Computed values

| crystal | space group | method | ion-clamped dielectric constant (r²SCAN) |
|---|---|---|---|
| PaOBr3 | C2/m | r²SCAN | 4.13 |